Computed values

Compound, Symmetry, Case, Theory, Remark, Mean electron mass [electron masses], lab value
Ga2B2N3As, Pmm2, under 2 GPa, rev-vdW-DF2, -, 0.33, -
Ba3ZrTi2O9, Cmm2, at 5 GPa, GGA-PBEsol, -, 0.58, -
ordered ZnTe0.75S0.25, P-43m, -0.8% equibiaxial strain in (001), GGA-PBE, doubtful, 0.11, -
ordered In0.6Al0.4P, R3m, +2.4% equibiaxial strain in (0001), GGA-PBE, -, 0.09, -
TiSn3O8, I-42m, -, vdW-DF-cx, -, 0.32, -
rock-salt MgO, -, -, WC, -, 0.34, -
LaOBiTe2, P4/nmm, -, r²SCAN+rVV10, -, 0.14, -
ScCu2InO4, C2/m, -, rSCAN, -, 0.54, -
cinnabar-type HgO, P3121, -, LDA, -, 1.69, -
Pb2BiTaO6, Amm2, -2.25% equibiaxial strain in (001), GGA-PBE, -, 0.52, -
Na3WN3, Cc, +0.5% equibiaxial strain in (010), r²SCAN, -, 0.77, -
Ga4P2AsSb, I-4, "+1.6% biaxial strain in the (110) plane, other dimensions held", GGA-PBE, -, 0.05, -
NaLiI6O16, P-4, under 10 GPa, GGA-PBE, -, 0.56, -
ordered Sn0.25Si0.75O2, R3m, -, GGA-PBE, -, 0.75, -
InGa5N6, R3, -, GGA-PBE, -, 0.12, -
ordered AlP0.625As0.375, Pm, -, GGA-PBEsol, doubtful, 0.34, -
Bi2VAsO8, I-4, +0.8% equibiaxial strain in (110), GGA-PBEsol, doubtful, 2.31, -
MgCdW2O8, P2, +2.4% [001] uniaxial strain, r²SCAN, doubtful, 2.88, -
PI3, R-3, -, r²SCAN+D3(BJ), -, 0.79, -
Zn4SSe2Te, Pmm2, -1% [100] uniaxial strain, GGA-PBEsol, -, 0.11, -
Ga5AlN6, Cm, -, PBE+D3, -, 0.18, -
3R-GaSe, -, -1% equibiaxial strain in (0001), r²SCAN+D3(BJ), doubtful, 0.33, "unstrained GaSe (phase not stated): electron mass 0.3 m_e (along c, direct-gap conduction band minimum)"
BaPbZr2O6, Cm, -2.25% equibiaxial strain in (100), mBJ, -, 0.72, -
ordered Mg0.75Zn0.25Se, P-6m2, -, GGA-PBEsol, -, 0.16, -